Relaxed structures from a DFT study of C on P's site at the Ga core of the 30° Shockley partial in GaP (F-43m)

They can include metastable forms and reference structures, such as a clean host or a free molecule. Learned potentials proposed many of the starting structures, and made any amorphous part.

The defect in the dipole's cell (CGa288P287, net moment 1 μB), relaxed in r2SCAN:
576
Lattice="20.6184 -18.908 0.9328 19.5518 18.908 -0.8187 0 0 15.4207" pbc="T T T"
P 12.015 9.047 -0.344
Ga 27.628 9.821 -0.276
P 16.535 5.898 -0.174
Ga 25.449 6.668 -0.188
P 18.741 9.034 -0.157
P 25.415 9.026 -0.199
Ga 14.26 9.827 -0.225
Ga 20.97 9.814 -0.151
P 14.285 12.194 -0.203
P 21.078 2.743 -0.063
Ga 16.602 3.541 -0.109
Ga 23.298 3.529 -0.086
Ga 30.042 3.499 -0.055
P 23.229 5.887 -0.141
Ga 18.768 6.675 -0.143
P 20.969 12.175 -0.119
Ga 16.528 12.974 -0.129
Ga 23.191 12.957 -0.146
P 23.211 15.317 -0.074
P 16.588 15.336 -0.048
Ga 18.831 16.134 -0.021
P 12.472 -0.442 0.141
Ga 14.628 0.397 0.054
Ga 21.186 0.386 0.05
Ga 25.838 -2.742 0.236
Ga 12.494 -2.809 0.278
P 28.168 -6.667 0.389
P 30.42 -3.443 0.386
Ga 10.317 -6.061 0.451
Ga 30.406 -5.833 0.482
P 10.347 -3.745 0.456
P 8.072 -6.743 0.569
Ga 5.863 -2.793 0.687
Ga 32.671 -2.679 0.811
P 5.904 -0.414 0.822
Ga 3.755 0.423 0.927
P 39.635 -0.405 1.058
Ga 37.431 0.402 1.112
P 32.852 -0.311 1.184
P 4.054 2.772 1.154
Ga 6.325 3.542 1.218
P 6.382 5.905 1.319
Ga 32.887 3.538 1.469
P 33.171 5.907 1.477
Ga 8.637 6.662 1.5
P 9.213 -0.603 1.615
P 10.985 2.698 1.625
C 30.98 2.92 1.626
Ga 28.779 6.725 1.607
P 28.747 9.072 1.632
Ga 10.893 9.86 1.558
Ga 13.214 3.531 1.733
P 13.162 5.894 1.659
P 26.572 5.899 1.726
Ga 15.402 6.68 1.739
P 15.386 9.043 1.716
Ga 24.305 9.809 1.736
P 17.728 2.749 1.842
P 24.412 2.748 1.847
Ga 26.623 3.532 1.782
P 19.887 5.889 1.794
Ga 22.113 6.67 1.785
P 22.082 9.029 1.773
Ga 17.623 9.822 1.768
P 17.636 12.184 1.8
P 24.296 12.167 1.764
Ga 19.868 12.969 1.819
P 28.997 -0.321 1.939
Ga 24.541 0.392 1.946
Ga 30.967 0.959 1.9
Ga 19.955 3.531 1.853
P 19.916 15.331 1.899
Ga 22.143 16.129 1.882
P 15.653 -0.398 2.034
P 22.329 -0.404 1.979
Ga 11.305 0.374 1.994
Ga 17.865 0.393 1.993
P 18 -16.139 2.117
Ga 20.224 -15.342 2.086
P 20.236 -3.545 2.109
Ga 15.779 -2.758 2.134
Ga 22.46 -2.76 2.112
P 20.293 -12.981 2.163
Ga 15.831 -12.212 2.22
Ga 22.524 -12.194 2.174
P 15.856 -9.846 2.244
P 22.552 -9.83 2.203
Ga 18.076 -9.055 2.203
Ga 24.788 -9.044 2.246
P 18.064 -6.692 2.187
P 24.789 -6.676 2.221
Ga 20.288 -5.905 2.173
P 13.574 -3.561 2.222
P 27.005 -3.503 2.203
Ga 13.613 -5.922 2.263
Ga 27.028 -5.876 2.29
Ga 9.19 -2.892 2.308
Ga 29.249 -2.672 2.252
P 29.278 -9.863 2.392
Ga 11.42 -9.075 2.371
P 11.406 -6.724 2.399
P 31.532 -6.665 2.442
Ga 6.96 -5.966 2.511
Ga 33.782 -5.901 2.641
P 6.975 -3.612 2.561
Ga 7.212 0.389 2.63
P 33.828 -3.532 2.716
Ga 36.095 -2.769 2.817
P 2.727 -0.409 2.86
Ga 0.528 0.404 2.914
P 36.304 -0.408 3.014
Ga 34.119 0.413 3.087
P 7.497 2.709 3.134
P 34.196 2.782 3.289
Ga 30.025 3.609 3.28
Ga 32.092 6.722 3.408
Ga 9.778 3.445 3.478
P 9.773 5.836 3.459
P 29.881 5.954 3.506
P 12.014 9.045 3.512
Ga 12.013 6.664 3.561
Ga 14.256 9.833 3.629
Ga 27.639 9.827 3.576
P 14.352 2.743 3.704
P 27.794 2.787 3.677
P 16.53 5.891 3.682
P 23.235 5.891 3.711
Ga 18.764 6.672 3.714
Ga 25.455 6.678 3.652
P 18.742 9.034 3.698
P 25.421 9.037 3.654
Ga 20.972 9.817 3.705
P 14.274 12.204 3.652
P 20.981 12.18 3.735
Ga 16.519 12.975 3.728
Ga 23.207 12.967 3.709
Ga 27.808 0.429 3.829
P 21.081 2.746 3.79
Ga 16.592 3.531 3.751
Ga 23.297 3.532 3.767
P 16.569 15.337 3.813
P 23.256 15.333 3.778
Ga 18.809 16.133 3.837
P 19.007 -0.4 3.913
P 25.627 -0.398 3.906
Ga 14.476 0.392 3.932
Ga 21.215 0.389 3.895
P 21.324 -16.137 4.008
Ga 16.866 -15.343 4.043
Ga 23.564 -15.341 4.021
Ga 19.117 -2.758 4.027
P 12.232 -0.417 4.039
P 16.952 -12.982 4.13
P 23.637 -12.98 4.105
Ga 19.175 -12.196 4.097
P 19.196 -9.833 4.127
Ga 21.424 -9.048 4.125
P 21.413 -6.686 4.108
Ga 16.953 -5.907 4.116
Ga 23.646 -5.904 4.133
P 16.903 -3.548 4.057
P 23.597 -3.544 4.062
Ga 12.441 -2.772 4.137
Ga 25.828 -2.748 4.095
Ga 25.88 -12.2 4.169
P 25.914 -9.832 4.187
Ga 14.757 -9.054 4.181
P 14.739 -6.698 4.174
P 28.17 -6.666 4.244
P 30.44 -3.453 4.247
P 12.546 -9.844 4.266
Ga 28.157 -9.046 4.293
Ga 10.262 -5.904 4.315
Ga 30.411 -5.843 4.336
P 10.222 -3.511 4.327
P 8.064 -6.725 4.426
Ga 5.936 -2.793 4.537
P 6.184 -0.424 4.632
Ga 32.717 -2.745 4.654
Ga 3.936 0.395 4.749
P 39.562 -0.405 4.924
Ga 30.967 0.665 4.899
P 33.009 -0.405 5.006
Ga 37.359 0.405 4.986
P 4.084 2.759 4.999
Ga 6.343 3.531 5.059
P 6.391 5.898 5.162
Ga 33.19 3.608 5.27
P 33.202 5.959 5.325
Ga 8.641 6.662 5.348
P 30.969 2.928 5.36
Ga 10.893 9.86 5.414
P 10.943 2.673 5.506
P 13.15 5.877 5.519
Ga 28.777 6.694 5.458
P 28.752 9.05 5.482
Ga 13.195 3.508 5.599
Ga 26.644 3.549 5.595
P 19.89 5.889 5.648
P 26.565 5.905 5.576
Ga 15.394 6.671 5.594
Ga 22.116 6.668 5.638
P 15.382 9.037 5.567
P 22.081 9.026 5.629
Ga 17.621 9.817 5.622
Ga 24.304 9.803 5.592
P 24.291 12.16 5.626
P 29.028 -0.351 5.747
P 17.733 2.749 5.695
P 24.427 2.751 5.691
Ga 19.958 3.531 5.707
P 17.637 12.18 5.65
Ga 19.87 12.968 5.669
P 19.921 15.331 5.741
Ga 22.149 16.134 5.721
P 15.674 -0.404 5.831
P 22.312 -0.403 5.846
Ga 17.879 0.393 5.815
Ga 24.516 0.394 5.819
Ga 20.203 -15.342 5.939
P 17.969 -16.136 5.962
P 20.284 -12.981 6.017
Ga 22.516 -12.191 6.03
P 18.067 -6.684 6.047
Ga 20.29 -5.902 6.031
P 13.577 -3.568 6.043
P 20.235 -3.543 5.969
Ga 15.781 -2.763 5.973
Ga 22.459 -2.759 5.97
Ga 11.176 0.364 6.045
Ga 15.862 -12.179 6.074
P 15.868 -9.823 6.104
P 22.547 -9.829 6.057
Ga 18.087 -9.043 6.06
Ga 24.784 -9.047 6.103
P 24.784 -6.682 6.076
Ga 13.617 -5.928 6.102
Ga 27.023 -5.887 6.146
P 26.995 -3.519 6.056
Ga 29.236 -2.693 6.1
P 29.279 -9.865 6.245
Ga 11.42 -9.083 6.191
P 11.408 -6.733 6.19
P 31.529 -6.667 6.302
Ga 6.955 -5.978 6.379
Ga 9.158 -2.889 6.376
Ga 33.779 -5.904 6.511
P 6.951 -3.629 6.456
P 33.82 -3.536 6.603
P 2.755 -0.401 6.647
Ga 36.082 -2.763 6.684
Ga 0.549 0.404 6.716
Ga 7.081 0.407 6.684
P 36.235 -0.397 6.902
Ga 34.022 0.436 7.021
P 7.458 2.737 7.011
P 9.155 -0.597 7.062
P 34.223 2.792 7.193
Ga 9.754 3.465 7.347
P 9.764 5.848 7.317
Ga 32.094 6.726 7.276
Ga 29.892 3.6 7.374
P 29.878 5.953 7.383
Ga 12.009 6.667 7.418
P 12.014 9.046 7.367
Ga 27.634 9.808 7.426
P 27.714 2.777 7.546
P 16.536 5.899 7.537
Ga 25.451 6.667 7.515
P 25.417 9.024 7.509
Ga 14.259 9.827 7.484
P 14.283 12.194 7.507
P 14.377 2.743 7.558
P 21.085 2.744 7.645
Ga 16.604 3.542 7.603
Ga 23.307 3.528 7.618
P 23.232 5.886 7.567
Ga 18.77 6.675 7.569
P 18.741 9.034 7.554
Ga 20.971 9.813 7.561
P 20.969 12.174 7.592
Ga 16.527 12.973 7.579
Ga 23.191 12.956 7.565
P 23.21 15.317 7.636
P 25.662 -0.394 7.74
Ga 27.867 0.429 7.654
P 16.587 15.335 7.659
Ga 18.829 16.134 7.687
P 21.326 -16.138 7.848
P 18.972 -0.398 7.775
Ga 14.629 0.397 7.765
Ga 21.189 0.386 7.758
Ga 16.894 -15.343 7.922
Ga 23.569 -15.345 7.861
P 16.887 -3.542 7.914
P 23.598 -3.543 7.916
Ga 19.105 -2.755 7.883
Ga 25.828 -2.747 7.947
P 12.473 -0.442 7.852
P 16.956 -12.98 7.989
P 23.638 -12.984 7.951
Ga 19.178 -12.195 7.956
Ga 25.883 -12.211 8.017
P 19.2 -9.832 7.983
P 25.913 -9.841 8.04
Ga 14.748 -9.048 8.04
Ga 21.427 -9.048 7.983
P 14.725 -6.689 8.033
P 21.416 -6.687 7.964
Ga 16.943 -5.902 7.973
Ga 23.646 -5.904 7.988
Ga 12.495 -2.81 7.988
P 12.528 -9.825 8.122
Ga 28.156 -9.052 8.147
P 28.166 -6.673 8.101
P 30.425 -3.452 8.106
Ga 10.318 -6.063 8.161
Ga 30.405 -5.84 8.193
P 10.347 -3.747 8.167
P 8.075 -6.754 8.277
Ga 5.863 -2.795 8.398
Ga 32.692 -2.698 8.531
P 5.903 -0.415 8.532
Ga 3.754 0.422 8.635
P 39.626 -0.405 8.759
Ga 37.419 0.4 8.813
P 32.855 -0.351 8.922
P 4.049 2.772 8.863
Ga 6.321 3.541 8.928
P 6.38 5.904 9.029
Ga 33.157 3.607 9.158
P 33.199 5.955 9.189
Ga 8.636 6.661 9.21
P 9.213 -0.604 9.327
P 10.985 2.697 9.336
P 30.947 2.894 9.328
Ga 28.768 6.719 9.329
P 28.75 9.065 9.344
Ga 10.892 9.859 9.27
Ga 13.214 3.531 9.444
P 13.162 5.894 9.37
P 26.566 5.899 9.439
Ga 15.402 6.68 9.449
P 15.385 9.044 9.426
Ga 24.309 9.805 9.448
Ga 26.627 3.539 9.5
P 19.892 5.888 9.505
Ga 22.119 6.667 9.497
P 22.085 9.026 9.484
Ga 17.623 9.822 9.478
P 17.635 12.185 9.51
P 24.298 12.164 9.475
Ga 19.867 12.97 9.529
P 28.891 -0.39 9.613
P 17.735 2.749 9.554
P 24.417 2.746 9.557
Ga 19.965 3.53 9.565
P 19.914 15.332 9.608
Ga 22.142 16.129 9.591
P 15.656 -0.398 9.745
P 22.327 -0.403 9.69
Ga 11.304 0.373 9.705
Ga 17.869 0.394 9.705
Ga 24.538 0.389 9.66
P 18 -16.141 9.826
Ga 20.224 -15.345 9.796
P 20.235 -3.543 9.819
Ga 15.781 -2.757 9.844
Ga 22.459 -2.76 9.823
P 20.29 -12.984 9.873
Ga 15.861 -12.182 9.932
Ga 22.521 -12.199 9.885
P 22.547 -9.836 9.913
Ga 18.087 -9.044 9.913
P 18.067 -6.685 9.898
P 24.777 -6.691 9.932
Ga 20.29 -5.902 9.883
P 13.575 -3.561 9.933
P 26.973 -3.537 9.913
P 15.867 -9.825 9.955
Ga 24.782 -9.054 9.957
Ga 13.614 -5.922 9.974
Ga 27.012 -5.899 10.002
Ga 9.19 -2.893 10.018
Ga 29.204 -2.71 9.957
Ga 30.94 0.639 9.963
P 29.277 -9.865 10.103
Ga 11.423 -9.079 10.083
P 11.406 -6.728 10.109
P 31.532 -6.667 10.155
Ga 6.964 -5.975 10.221
P 6.976 -3.619 10.271
Ga 7.21 0.389 10.34
Ga 33.784 -5.909 10.358
P 33.836 -3.547 10.438
Ga 36.101 -2.775 10.53
P 2.724 -0.408 10.566
Ga 0.524 0.404 10.619
P 36.332 -0.416 10.728
Ga 34.142 0.371 10.819
P 7.495 2.709 10.843
P 34.24 2.756 11.039
Ga 32.101 6.717 11.144
Ga 9.777 3.445 11.188
P 9.772 5.836 11.17
P 12.014 9.045 11.224
Ga 29.9 3.683 11.312
P 29.865 6.008 11.261
Ga 12.012 6.665 11.272
Ga 14.256 9.832 11.343
Ga 27.644 9.815 11.297
P 14.354 2.743 11.414
P 27.738 2.754 11.423
P 16.53 5.891 11.392
P 23.24 5.888 11.425
Ga 18.766 6.672 11.424
Ga 25.459 6.674 11.377
P 18.743 9.034 11.407
P 25.423 9.033 11.368
Ga 20.973 9.817 11.414
P 14.275 12.201 11.368
P 20.98 12.18 11.444
Ga 16.52 12.973 11.44
Ga 23.207 12.966 11.418
P 21.093 2.746 11.505
Ga 16.594 3.531 11.46
Ga 23.315 3.529 11.489
P 16.571 15.334 11.527
P 23.255 15.333 11.487
Ga 18.81 16.132 11.549
P 19.012 -0.399 11.626
P 25.613 -0.406 11.625
Ga 14.477 0.392 11.643
Ga 21.221 0.389 11.612
Ga 27.809 0.376 11.561
P 21.318 -16.137 11.722
Ga 23.56 -15.342 11.732
Ga 19.118 -2.757 11.739
P 12.233 -0.418 11.75
Ga 16.894 -15.347 11.775
P 16.957 -12.983 11.844
P 23.635 -12.981 11.816
Ga 19.178 -12.196 11.81
P 19.197 -9.833 11.838
Ga 21.424 -9.049 11.837
P 21.41 -6.688 11.82
Ga 16.955 -5.906 11.828
Ga 23.641 -5.909 11.845
P 16.905 -3.547 11.768
P 23.588 -3.55 11.773
Ga 12.441 -2.773 11.848
Ga 25.817 -2.756 11.807
Ga 25.878 -12.201 11.88
P 25.913 -9.833 11.898
Ga 14.759 -9.052 11.896
P 14.74 -6.697 11.886
P 12.548 -9.847 11.98
Ga 28.157 -9.046 12.004
P 28.17 -6.668 11.954
Ga 10.263 -5.906 12.026
Ga 30.411 -5.831 12.045
P 10.222 -3.513 12.037
P 30.44 -3.443 11.952
P 8.067 -6.733 12.139
Ga 5.935 -2.795 12.245
P 6.182 -0.425 12.341
Ga 32.731 -2.728 12.371
Ga 3.933 0.396 12.458
Ga 31.02 0.649 12.454
P 39.575 -0.406 12.636
Ga 37.377 0.405 12.701
P 4.084 2.759 12.709
P 33.065 -0.41 12.768
Ga 6.342 3.531 12.769
P 6.391 5.899 12.873
Ga 33.176 3.596 13.002
P 33.203 5.95 13.052
Ga 8.641 6.663 13.059
Ga 10.893 9.865 13.124
P 10.943 2.673 13.215
P 30.983 2.869 13.223
P 13.15 5.877 13.229
Ga 28.779 6.696 13.233
P 28.752 9.052 13.216
Ga 13.195 3.508 13.308
P 26.568 5.898 13.301
Ga 15.394 6.67 13.304
Ga 22.116 6.668 13.35
P 15.383 9.035 13.279
P 22.081 9.026 13.338
Ga 17.622 9.817 13.332
Ga 24.304 9.803 13.304
P 24.291 12.16 13.335
P 17.734 2.749 13.404
P 24.437 2.749 13.427
Ga 19.959 3.53 13.417
Ga 26.66 3.54 13.362
P 19.89 5.889 13.358
P 17.638 12.18 13.362
Ga 19.87 12.968 13.38
Ga 22.149 16.134 13.432
P 15.674 -0.404 13.542
P 29.076 -0.335 13.463
Ga 17.88 0.393 13.525
Ga 24.526 0.392 13.545
P 19.922 15.331 13.453
P 22.319 -0.402 13.565
P 17.971 -16.137 13.701
Ga 20.203 -15.342 13.661
P 20.284 -12.981 13.732
Ga 22.516 -12.191 13.742
Ga 20.29 -5.902 13.743
P 20.236 -3.543 13.682
Ga 15.781 -2.763 13.684
Ga 22.46 -2.759 13.684
Ga 15.859 -12.183 13.788
P 15.868 -9.825 13.816
P 22.547 -9.829 13.769
Ga 18.087 -9.044 13.772
Ga 24.784 -9.046 13.814
P 18.067 -6.684 13.759
P 24.785 -6.682 13.787
Ga 13.617 -5.928 13.814
P 13.577 -3.568 13.755
P 26.996 -3.519 13.764
Ga 29.23 -2.671 13.796
Ga 11.176 0.365 13.754
Ga 11.42 -9.084 13.908
P 11.408 -6.734 13.901
Ga 27.023 -5.884 13.854
P 29.279 -9.863 13.956
P 31.529 -6.661 14.011
Ga 6.954 -5.977 14.088
Ga 9.158 -2.889 14.086
Ga 33.779 -5.899 14.226
P 6.95 -3.628 14.165
P 33.821 -3.532 14.321
Ga 36.085 -2.76 14.398
P 2.758 -0.401 14.359
Ga 0.553 0.405 14.432
Ga 7.08 0.407 14.393
P 36.275 -0.398 14.624
Ga 34.078 0.448 14.727
P 7.458 2.737 14.721
P 9.155 -0.596 14.771
P 34.179 2.8 14.95
P 9.764 5.848 15.027
Ga 32.081 6.724 15.002
Ga 9.754 3.465 15.057
P 29.895 5.889 15.127
Ga 12.009 6.668 15.127
P 14.375 2.743 15.267
P 27.781 2.782 15.298
Ga 27.905 0.437 15.369
P 18.971 -0.398 15.487
P 25.693 -0.391 15.463
P 21.332 -16.138 15.565
Ga 23.572 -15.343 15.574
P 16.887 -3.543 15.626
P 23.606 -3.54 15.628
Ga 19.104 -2.756 15.595
Ga 16.854 -15.345 15.654
P 16.952 -12.984 15.703
P 23.64 -12.982 15.662
Ga 19.174 -12.196 15.669
Ga 25.885 -12.208 15.728
P 19.199 -9.834 15.695
Ga 21.426 -9.047 15.694
P 14.724 -6.692 15.744
P 21.418 -6.685 15.675
Ga 16.942 -5.904 15.685
Ga 23.65 -5.9 15.699
P 12.527 -9.826 15.834
P 25.915 -9.837 15.751
Ga 14.746 -9.052 15.752
Ga 28.157 -9.047 15.858
